Computed values

| formula | symmetry | system | method | remark | result |
|---|---|---|---|---|---|
| monoclinic Al3AsB2P4 (0 1 0) surface | Cm | 3.6 Å film | HSE06 | - | electron affinity 3.67 eV |
| Ti3RuZn2 | P4/mmm | - | HSE06 | - | density of states within about 0.2 eV of the Fermi level 0.257 states/eV per atom |
| tetragonal Ba3O7Rh2 | I4/mmm | neutral Ba vacancy (VBa) (12-fold site), 24-atom cell, from the pure elements | r²SCAN | - | formation energy 7.73 eV |
| orthorhombic Fe4P4Ti3 | Immm | Mo-for-Ti substitution (MoTi) (6-fold site), 1 in 9 | GGA-PBEsol | - | density of states within about 0.4 eV of the Fermi level 0.700 states/eV per atom |
| LaCuS2 | P3m1 | (11-20) surface, 12.1 Å film | r2SCAN+rVV10 | - | calculated band gap 1.73 eV |
| TiSnSe2Te2 | P2/m | - | r2SCAN-L | - | density of states within about 0.2 eV of the Fermi level 0.357 states/eV per atom |
| hexagonal AsRhSr (11-20) surface | P6_3/mmc | 6.2 Å film | GGA-PBEsol | - | density of states within about 0.2 eV of the Fermi level 0.669 states/eV per atom |
| RuPtZnAl | F-43m | - | rev-vdW-DF2 | - | density of states within about 0.4 eV of the Fermi level 0.334 states/eV per atom |
| orthorhombic Fe2MnNi3 (0 1 0) surface | Amm2 | 6.9 Å film | MEAM (force field) | - | surface energy 2.05 J/m² |
| orthorhombic C2ScTa | Pmmn | - | r²SCAN | - | formation energy -0.86 eV per atom |
| monoclinic Pt2SSe7V2 | Pm | - | r2SCAN+D3(BJ) | - | spin polarisation near the Fermi level 53.98 %; largest spin moment on one atom 1.288 μB |
| InCrBF6 | P1 | O substituting for F (site 4 of 6), 8.33% O | r²SCAN | - | lattice constant a 4.766 Å; lattice constant b 5.363 Å; lattice constant c 5.354 Å; mean distance from the doped site to its nearest neighbour 1.383 Å; change in volume per atom -11.46 % |
| trigonal C2Ca2Ni | P-3m1 | - | PET-OMat-S (machine-learned potential) | - | lowest optical phonon at the zone centre (negative if imaginary) 79.83 cm⁻¹ |
| ScPdIn2 | Cmcm | (001) surface, 10.9 Å film | r²SCAN | - | mean distance to the nearest neighbour 2.793 Å; distance between the film's outermost nuclei 9.992 Å; shortest distance between two atoms 2.684 Å |
| MnPt2Ni5 | Pmmm | Ag substituting for Ni (site 2 of 4), 1 in 20 | SOGGA11 | - | density of states within about 0.4 eV of the Fermi level 1.476 states/eV per atom; spin polarisation near the Fermi level -9.36 %; net spin moment of the cell 22.95 μB; largest spin moment on one atom 3.001 μB |
| trigonal Mo5NbP7Ta | P3m1 | neutral Mo vacancy (VMo) (site 2 of 5), 42-atom cell, from the pure elements | HSE06 | doubtful: it includes the strain energy of another functional's geometry | formation energy 3.08 eV |
| rhombohedral Pd3Se4 | R-3m | neutral Se antisite on the Pd site (SePd) (next to 6 Se), 28-atom cell, Pd-rich | SevenNet-0 (machine-learned potential) | doubtful: it includes the strain energy of another functional's geometry | formation energy 2.56 eV |
| tetragonal IrRh2 (0 0 1) surface | I4_1/amd | 22.8 Å film | r2SCAN+SOC | - | density of states within about 0.2 eV of the Fermi level 1.267 states/eV per atom |
| Pb5CdS3Se3 | Pmm2 | neutral Cd interstitial, 24-atom cell, from the pure elements | vdW-DF3-opt2 | - | formation energy 1.64 eV |
| orthorhombic Cu3S4Sb | Fmm2 | - | GAM | - | density of states within about 0.4 eV of the Fermi level 0.256 states/eV per atom |
| cotunnite-type europium dichloride (0 1 0) surface | - | 8.8 Å film | PBEsol+SOC | - | surface energy 0.22 J/m² |
| orthorhombic CLiNS | Pnma | neutral Li vacancy (VLi), 32-atom cell, from the pure elements | mBEEF | doubtful: it includes the strain energy of another functional's geometry | formation energy 3.86 eV |
| tetragonal Ag2CaMg4 | P4_2/mnm | neutral N at an interstitial site (N_i), 28-atom cell | AM05 | - | density of states within about 0.4 eV of the Fermi level 0.400 states/eV per atom |
| skippenite (Bi2Se2Te) | R-3m | Al incorporated on the Bi sublattice, substituted fraction x = 1/14 | r2SCAN+rVV10 | - | substitution energy -0.63 eV |